Simulation summary

Calculations on Rh3PdPt4 (I4/mmm) with r2SCAN yield a field gradient Vzz (Pt) of -0.69 ×10²¹ V/m² and a field gradient's asymmetry (Pt) of 0.69.

With r2SCAN, we obtain for Cu2AgAu2Ga2 (C2/m) a field gradient Vzz (Au) of 8.22 ×10²¹ V/m², a field gradient's asymmetry (Au) of 0.90, a quadrupole coupling size (Au) of 109 MHz and a highest NQR line (Au) of 61.3 MHz.

Calculations on PtAuIn4 (P4/mmm) with r2SCAN yield a field gradient Vzz (Pt) of 1.33 ×10²¹ V/m², a field gradient's asymmetry (Pt) of 0.00, a field gradient Vzz (Au) of -1.29 ×10²¹ V/m², a field gradient's asymmetry (Au) of 0.00, a quadrupole coupling size (Au) of 17.1 MHz and a highest NQR line (Au) of 8.53 MHz.

Calculations on In at the Sn position (In_Sn) in ordered Sn0.125Ge0.875Te (R3m) (growth conditions giving the lowest defect formation energy) with r2SCAN+rVV10 with HSE06 band edges yield a formation energy with Fermi level at valence band top (charge 0) of 0.48 eV and a formation energy with Fermi level at valence band top (charge -1) of 0.48 eV.

Calculations on SrF3 (Cmcm) with r2SCAN yield a distance to the next valence band of its spin of 0.00 eV and a distance to the valence top of the other spin of 0.15 eV.

Calculations on Rb2ScNpTe4 (P2/m) with r2SCAN+rVV10 yield a computed band gap with spin-orbit coupling of 0.45 eV.

Calculations on W at the Ta position (W_Ta) in fergusonite YTaO4 (C2/c) (growth conditions giving the lowest defect formation energy) with r2SCAN with HSE06 band edges (remark: further charges may be stable) yield a formation energy with Fermi level at valence band top (charge +1) of -3.58 eV, a formation energy with Fermi level at valence band top (charge 0) of 0.44 eV, a formation energy with Fermi level at valence band top (charge -1) of 5.17 eV and a formation energy with Fermi level at valence band top (charge -2) of 10.69 eV.

Calculations on LaCoRuO6 (P312) with r2SCAN yield a spin wave stiffness of 256 meV Å² and an exchange stiffness of 1.8 pJ/m.

Calculations on Na2SrMg(PO4)2 (C2/c) (at 300 kelvin) with r2SCAN yield a heat capacity weighted anharmonic linewidth percent of frequency of 3.4.

Calculations on MgBeS2 (Cm) with r2SCAN yield a rms displacement at 298 K (S, a) of 0.089 Å, a rms displacement at 298 K (S, b) of 0.089 Å and a rms displacement at 298 K (S, c) of 0.085 Å.

Calculations on Cr at the Cu position (Cr_Cu) in Cu3PSe4 (I-42m) (Wyck. 4d, x/a = 0, y/b = 0.5, z/c = 0.25) with DD-RSH-CAM yield a transition level above valence band (+1/0) of 0.90 eV and a transition level below conduction band (+1/0) of 0.15 eV.

With r2SCAN, we obtain for AuNpN (P4/nmm) a field gradient Vzz (Au) of 14.7 ×10²¹ V/m², a field gradient's asymmetry (Au) of 0.00, a quadrupole coupling size (Au) of 194 MHz and a highest NQR line (Au) of 96.9 MHz.

With r2SCAN, we obtain for Ni at the Ti position (Ni_Ti) in non-crystalline O-Ti (33.3 at.% Ti, balance O) (site-averaged, E_F at VBM, referenced to fcc Ni and ω-Ti) (remark: the same calculation in HSE06 failed its lab check; a learned potential made the glass) a formation energy (charge -1) of 9.18 eV, a formation energy (charge -2) of 10.48 eV and a formation energy (charge -3) of 13.52 eV.

Calculations on Sm5Ru2 (C2/c) with r2SCAN yield an energy of formation of -0.28 eV/atom.

Calculations on the 197Au Mössbauer effect in Mg2Pd5Au (Pbam) with r2SCAN yield a quadrupole splitting (Au) of -1.46 mm/s, a field gradient Vzz (Au) of -13.7 ×10²¹ V/m² and a field gradient's asymmetry (Au) of 0.18.

With r2SCAN, we obtain for VPd2Pt9 (P4/mmm) a Curie temperature of 230 K, a mean field temperature of 319 K, a Curie Weiss temperature of 319 K and a magnon bandwidth of 229 meV.